Compound  Space group  Functional  Energy of formation [eV/atom]
Tl2LiMnH6  P-3m1  DFT-PBEsol  0.07